Calculated properties

With r²SCAN, we obtain for a defect pair of substitutional Al on the Si site and a Si-site vacancy (Al_Si–V_Si) in zinc blende silicon carbide (remark: Al_Si–v_Si(-1) can rearrange into a lower defect; Al_Si–v_Si can rearrange into a lower defect; v_Si can rearrange into a lower defect) an association energy (Al_Si′ + V_Si^× ⇌ (Al_Si-V_Si)′, positive means attraction) of -0.13 eV. With HSE, we obtain for La on Hf's site next to Mg on Hf's site in monoclinic HfO2 in P21/c an association energy (EF = Ev + Eg/2, positive means attraction) of -0.14 eV and an association energy (n-type limit, EF = Ec, positive means attraction) of -0.14 eV. Calculations on a defect pair of substitutional As on the Si site and substitutional Zr on the Si site (As_Si–Zr_Si) in quartz (silica) in No. 154 with PBE0 yield an association energy (As_Si^• + Zr_Si^× ⇌ (As_Si-Zr_Si)^•, positive means attraction) of 0.25 eV. With PBE0, we obtain for a defect pair of substitutional Hf on the In site and substitutional Sn on the In site (Hf_In–Sn_In) in bixbyite indium oxide an association energy (Hf_In^• + Sn_In^• ⇌ (Hf_In-Sn_In)^••, positive means attraction) of -0.32 eV. With r²SCAN, we obtain for a defect pair of substitutional Al on the Zr site and substitutional Sr on the Zr site (Al_Zr–Sr_Zr) in monoclinic zirconia (remark: the host may rearrange around Al_Zr–Sr_Zr(0); the host may rearrange around Sr_Zr(0)) an association energy (Al_Zr^× + Sr_Zr^× ⇌ (Al_Zr-Sr_Zr)^×, positive means attraction) of 1.44 eV. Calculations on a defect pair of substitutional Ga on the Al site and substitutional Ga on the Al site (Ga_Al–Ga_Al) in theta-alumina with PBE0 yield an association energy (Ga_Al^× + Ga_Al^× ⇌ (Ga_Al-Ga_Al)^×, positive means attraction) of 0.00 eV. Calculations on a defect pair of substitutional Ge on the Ga site and the H interstitial (Ge_Ga–H_i) in beta-gallium oxide with PBE0 yield an association energy (Ge_Ga^• + H_i^• ⇌ (Ge_Ga-H_i)^••, positive means attraction) of -0.36 eV. With HSE, we obtain for Mg on Ti's site next to Y on Ti's site in anatase TiO2 in I41/amd (remark: the host may rearrange around Mg_Ti–Y_Ti(0)) an association energy (neutral defects, positive means attraction) of 0.92 eV. With HSE, we obtain for Al on Hf's site next to W on Hf's site in HfZrO4 in Pc (an ordered alloy) (remark: the host may rearrange around Al_Hf(+1)) an association energy (Fermi level at the host's own trapped hole's level, positive means attraction) of 0.31 eV. Calculations on a defect pair of As on the B site and As on the B site (As_B–As_B) in cubic boron arsenide with HSE yield an association energy (As_B^• + As_B^•• ⇌ (As_B-As_B)^•••, positive means attraction) of -0.77 eV, an association energy (As_B^• + As_B^• ⇌ (As_B-As_B)^••, positive means attraction) of -0.30 eV, an association energy (As_B^× + As_B^• ⇌ (As_B-As_B)^•, positive means attraction) of 0.27 eV and an association energy (As_B^× + As_B^× ⇌ (As_B-As_B)^×, positive means attraction) of 0.57 eV. Calculations on a defect pair of substitutional Ca on the Al site and an Al-site vacancy (Ca_Al–V_Al) in wurtzite aluminum nitride with HSE (remark: the host may rearrange around Ca_Al–v_Al(0); Ca_Al–v_Al can rearrange into a lower defect; v_Al can rearrange into a lower defect) yield an association energy (neutral defects, positive means attraction) of 1.47 eV. With HSE, we obtain for a defect pair of substitutional N on the Te site and substitutional N on the Te site (N_Te–N_Te) in zinc blende ZnTe (remark: a lower state of N_Te–N_Te(-1) may be missing) an association energy (neutral defects, positive means attraction) of -0.12 eV. Calculations on a defect pair of substitutional Ga on the Zn site and substitutional Ga on the Zn site (Ga_Zn–Ga_Zn) in zincite (zinc oxide) with HSE yield an association energy (Ga_Zn^• + Ga_Zn^• ⇌ (Ga_Zn-Ga_Zn)^••, positive means attraction) of -0.56 eV. Calculations on a defect pair of Si on the Hf site and substitutional Y on the Hf site (Si_Hf–Y_Hf) in zircon-type hafnium silicate with HSE (remark: the host may rearrange around Si_Hf–Y_Hf(+1); the host may rearrange around Si_Hf(+2)) yield an association energy (Si_Hf^•• + Y_Hf′ ⇌ (Si_Hf-Y_Hf)^•, positive means attraction) of 0.85 eV. With r²SCAN, we obtain for a defect pair of substitutional Al on the Ga site and substitutional Ca on the Ga site (Al_Ga–Ca_Ga) in wurtzite gallium nitride an association energy (Al_Ga^× + Ca_Ga^× ⇌ (Al_Ga-Ca_Ga)^×, positive means attraction) of 0.04 eV and an association energy (Al_Ga^× + Ca_Ga′ ⇌ (Al_Ga-Ca_Ga)′, positive means attraction) of 0.05 eV. Calculations on a defect pair of substitutional Hf on the Ge site and an O-site vacancy (Hf_Ge–V_O) in α-quartz germanium dioxide in No. 152 with PBE0 yield an association energy (Hf_Ge^× + V_O^•• ⇌ (Hf_Ge-V_O)^••, positive means attraction) of 1.05 eV and an association energy (Hf_Ge^× + V_O^× ⇌ (Hf_Ge-V_O)^×, positive means attraction) of -0.53 eV. Calculations on a defect pair of substitutional Li on the Zn site and an O-site vacancy (Li_Zn–V_O) in InGaZnO4 (IGZO) in No. 10 (chemically ordered alloy) with HSE yield an association energy (Li_Zn′ + V_O^•• ⇌ (Li_Zn-V_O)^•, positive means attraction) of 0.80 eV and an association energy (Li_Zn′ + V_O^× ⇌ (Li_Zn-V_O)′, positive means attraction) of 0.12 eV. With HSE, we obtain for a defect pair of substitutional Si on the Y site and an O-site vacancy (Si_Y–V_O) in cubic yttrium oxide in No. 206 an association energy (Si_Y^• + V_O^•• ⇌ (Si_Y-V_O)^•••, positive means attraction) of 0.83 eV, an association energy (Si_Y^• + V_O^• ⇌ (Si_Y-V_O)^••, positive means attraction) of 0.51 eV, an association energy (Si_Y^• + V_O^× ⇌ (Si_Y-V_O)^•, positive means attraction) of 0.70 eV and an association energy (Si_Y′ + V_O^× ⇌ (Si_Y-V_O)′, positive means attraction) of 0.94 eV.